Simulation summary

Li2PbSnCl6 (space group R3) was studied in r2SCAN+rVV10, where its valence-band separation Ev1 − Ev2 equals 0.59 eV.
K2ErSbTe4 (space group P2/m, No. 10) was studied in r2SCAN+rVV10, where its valence-band separation Ev1 − Ev2 equals 0.25 eV.
BaPbCr2O8 (space group C2/m, No. 12) was studied in r2SCAN, where its valence-band separation Ev1 − Ev2 equals 0.44 eV.
Within r2SCAN, Na4B2O5 (space group C2/c, No. 15) is found to have a valence-band separation Ev1 − Ev2 of 0.00 eV.